CsMgVO4 (space group P63) | PBE | volume 19 A^3/atom
Na3ZnNi4O8 (space group P2/m) | r2SCAN (remark: the magnetic order is undecided) | largest atom-resolved magnetic moment 1.60 μ_B | magnetization 0.00 T | energy gain of the FM state over the most stable alternative spin configuration -3 meV per magnetic atom
Ca2Ni3O6 (space group C2/m) | r2SCAN | volume 11 A^3/atom
HfNi4B4 (space group P42/nmc) | PBE | formation energy from the elements -0.4 eV atom⁻¹
BaHfN2 (space group I-42d) | PBE | magnetization M 0.0 μB per atom
LuNi4P2 (space group P42/mnm) | r2SCAN | theoretical density 9.04 g/cm^3 | cohesion energy 5.11 eV atom⁻¹ | N(EF) 0.66 per eV per atom
KLi3Bi (space group P-3m1) | PBE | theoretical density 2.83 g/cm^3 | formation energy with respect to competing phases 63 meV atom⁻¹ | cohesion energy 2.02 eV atom⁻¹ | N(EF) 0.38 per eV per atom
Fr3Bi2Cl9 (space group R3m) | a fit to the RPA's screening (on r²SCAN's bands) | screening wavenumber 1.23 Å⁻¹
VCoSi (space group Pnma) | PBE | theoretical density 6.34 g/cm^3 | formation energy with respect to competing phases -90 meV atom⁻¹ | cohesion energy 5.59 eV atom⁻¹ | N(EF) 0.37 per eV per atom
NaLiBeF4 (space group P-3m1) | r2SCAN | formation energy from the elements -3.2 eV atom⁻¹
NiTeO3 (space group Pnma) | r²SCAN+U | maximal altermagnetic spin-splitting energy 0.12 eV | avg. altermagnetic splitting ΔE_avg 0.029 eV | energy of the lowest non-altermagnetic order relative to the lowest altermagnetic order 3.0 meV per magnetic atom
Na2O2 (disodium peroxide) (space group P63/mmc) | r2SCAN | theoretical density 2.65 g/cm^3 | cohesion energy 3.14 eV atom⁻¹; vs measured: Na2O2 (hexagonal, P-62m): density = 2.55 g/cm³
Cs3BiF6 (space group Fm-3m) | r2SCAN | magnetization M 0.0 μB per atom
GdScRu6C2 (space group Fm-3m) | r2SCAN | theoretical density 10.00 g/cm^3 | cohesion energy 6.33 eV atom⁻¹ | N(EF) 0.47 per eV per atom
Cs2NaTcBr6 (space group Fm-3m) | r²SCAN+rVV10 (remark: the magnetic order is undecided) | largest atom-resolved magnetic moment 1.51 μ_B | magnetization 0.07 T | energy gain of the FM state over the most stable alternative spin configuration 1 meV per magnetic atom
MgFeCo2 (space group Fm-3m) | PBE | volume 12 A^3/atom